DFT results

Q: What does PBEsol give for C3 N1 Ta6 [No. 146]?
A: The electronic density of states near the Fermi level (within about 0.4 eV) is 0.393 states/eV per atom.

Q: What does PBEsol give for a Pd_Ru center in Ir1 Mo1 Ru1 W1 [No. 47] (site fraction 1/8)?
A: The electronic density of states near the Fermi level (within about 0.4 eV) is 0.721 states/eV per atom.

Q: What does PBEsol give for a Ni_Si center (next to 6 Hf and 2 Si) in Hf1 Si2 [No. 15] (site fraction 1/20)?
A: The electronic density of states near the Fermi level (within about 0.4 eV) is 0.258 states/eV per atom.

Task: estimate the PBEsol result for an Au_Sn center in Ni3 Sn1 [No. 194] (site fraction 1/6).
Answer: electronic density of states near the Fermi level (within about 0.4 eV) 1.187 states/eV per atom

Task: estimate the r2SCAN+SOC result for P substituting for Te in NiTe [R3m] (1 in 15).
Answer: electronic density of states near the Fermi level (within about 0.4 eV) 0.502 states/eV per atom

Task: estimate the HSE03 result for Mg3Ru3Ga2B [P-62m].
Answer: electronic density of states near the Fermi level (within about 0.4 eV) 0.361 states/eV per atom

Task: estimate the PBEsol result for TiNi6Ge [P4/mmm].
Answer: electronic density of states near the Fermi level (within about 0.4 eV) 0.604 states/eV per atom

Task: estimate the PBEsol result for Nb3 O10 Sr4 [No. 139].
Answer: electronic density of states near the Fermi level (within about 0.4 eV) 0.250 states/eV per atom

Q: What does r²SCAN give for a Si_Cu[0] center in ordered Ba0.5Ca0.5CuSi [No. 164] (24 atoms per supercell)?
A: The electronic density of states near the Fermi level (within about 0.4 eV) is 0.471 states/eV per atom.

Q: What does AM05 give for an Au_Co center in Al9 Co2 Sr1 [No. 191] (site fraction 1/4)?
A: The electronic density of states near the Fermi level (within about 0.4 eV) is 0.272 states/eV per atom.

Q: What does r²SCAN give for Ca3 Mg1 N1 [No. 221]?
A: The electronic density of states near the Fermi level (within about 0.4 eV) is 0.631 states/eV per atom.

Task: estimate the HSE06 result for a Hf_Zr center in Mg3 Zr2 [No. 166] (site fraction 1/14).
Answer: electronic density of states near the Fermi level (within about 0.4 eV) 0.516 states/eV per atom

Q: What does r²SCAN give for a Cl_O center in O1 Y4 [No. 221] (site fraction 1/8)?
A: The electronic density of states near the Fermi level (within about 0.4 eV) is 1.177 states/eV per atom.

Q: What does r²SCAN give for a Ga_Zn center (next to 4 Hf, 4 Y and 3 Zn) in Hf3 Y2 Zn2 [No. 160] (site fraction 1/8)?
A: The electronic density of states near the Fermi level (within about 0.4 eV) is 0.656 states/eV per atom.

Q: What does optB86b-vdW give for Co4 Mn3 Pt1 [No. 115]?
A: The electronic density of states near the Fermi level (within about 0.4 eV) is 1.665 states/eV per atom, the degree of spin polarisation around E_F is 13.21 % and the maximum spin magnetic moment on a single atom is 3.207 Bohr magnetons.

Task: estimate the HSE06 result for a Sr_i[0] center in Pt2 Sr1 Zn3 [No. 191] (36 atoms per supercell).
Answer: electronic density of states near the Fermi level (within about 0.4 eV) 0.334 states/eV per atom

Task: estimate the rMS-RPBEl result for a Hg_Al center (14-fold site) in Al2 Cu4 Sc1 Ti1 [No. 123] (site fraction 1/8).
Answer: electronic density of states near the Fermi level (within about 0.4 eV) 0.336 states/eV per atom

Task: estimate the PBEsol+SOC result for Mo1 Se1 Te3 V1 [No. 12].
Answer: electronic density of states near the Fermi level (within about 0.4 eV) 0.649 states/eV per atom

Task: estimate the AM05 result for Co substituting for Ni in Sr2NiCuSb2 [P-6m2] (1 in 4) (remark: doubtful).
Answer: electronic density of states near the Fermi level (within about 0.4 eV) 0.504 states/eV per atom

Q: What does HSE06 give for a neutral Ag vacancy in MgAg3Ga3 [R-3] (28-atom cell)?
A: The electronic density of states near the Fermi level (within about 0.4 eV) is 0.230 states/eV per atom.

Task: estimate the PBEsol result for a H_i[0] center in Sc2 Y1 Zn1 [No. 99] (32 atoms per supercell).
Answer: electronic density of states near the Fermi level (within about 0.4 eV) 1.287 states/eV per atom

Task: estimate the r2SCAN+SOC result for a Ti_Ta[0] center (site 1 of 2) in C1 Ta1 Ti1 [No. 160] (24 atoms per supercell).
Answer: electronic density of states near the Fermi level (within about 0.4 eV) 0.598 states/eV per atom

Task: estimate the r²SCAN result for a neutral Se vacancy (site 1 of 3) in Mo3VS5Se3 [Pm] (24-atom cell).
Answer: electronic density of states near the Fermi level (within about 0.4 eV) 0.345 states/eV per atom

Q: What does r²SCAN give for Mo5 Pt2 Ti1 [No. 115]?
A: The electronic density of states near the Fermi level (within about 0.4 eV) is 0.973 states/eV per atom.

Q: What does r²SCAN give for a Mn_Cu center in Co2 Cu2 Pt1 [No. 12] (site fraction 1/14) (remark: doubtful: the cells may differ in a second way, such as a distortion that only some of them made, so their differences needn't come from the stated change)?
A: The electronic density of states near the Fermi level (within about 0.4 eV) is 0.659 states/eV per atom, the degree of spin polarisation around E_F is -52.50 %, the net μ_spin per cell is 31.58 Bohr magnetons and the maximum spin magnetic moment on a single atom is 3.797 Bohr magnetons.

Task: estimate the HSE06 result for an Al_Si[0] center in Al3 Co2 Si1 [No. 227] (24 atoms per supercell).
Answer: electronic density of states near the Fermi level (within about 0.4 eV) 0.174 states/eV per atom

Task: estimate the PBEsol result for La4Pd3PtP2As2O4 [Fmm2].
Answer: electronic density of states near the Fermi level (within about 0.4 eV) 0.402 states/eV per atom and energy relative to the composition-weighted average of La2Pd2PAsO2 and La2Pt2PAsO2 in their P4mm forms -5.443 meV per atom

Q: What does HSE06+D3(BJ) give for S2 Se6 Sn3 Ta1 [No. 156]?
A: The electronic density of states near the Fermi level (within about 0.4 eV) is 0.165 states/eV per atom.

Task: estimate the MS-PBEl result for a Sc_Ti center in Fe4 Mn1 Ti1 [No. 216] (site fraction 1/4) (remark: doubtful).
Answer: electronic density of states near the Fermi level (within about 0.4 eV) 0.734 states/eV per atom, degree of spin polarisation around E_F 0.46 %, net μ_spin per cell 43.13 Bohr magnetons and maximum spin magnetic moment on a single atom 3.679 Bohr magnetons

Task: estimate the r2SCAN+D3(BJ) result for Ag1 As4 Cu7 Sr2 [No. 9] (widely separated impurity pair).
Answer: electronic density of states near the Fermi level (within about 0.4 eV) 0.213 states/eV per atom and E_int of the pair (< 0 for attraction) 0.038 eV

Task: estimate the LDA result for Pt2Si3 [P63/mmc].
Answer: electronic density of states near the Fermi level (within about 0.4 eV) 0.284 states/eV per atom

Task: estimate the HSE06 result for Li substituting for Au (site 1 of 3) in Sr2MgAu4In3 [C222] (1 in 12).
Answer: electronic density of states near the Fermi level (within about 0.4 eV) 0.434 states/eV per atom